{"compound": "NH2 adsorbed on Co/Si-terminated CoSi2(110)", "method": "rev-vdW-DF2", "shortest bond from adsorbate N to surface Si [Å]": 1.93, "N-H bond length within the adsorbate [Å]": 1.03}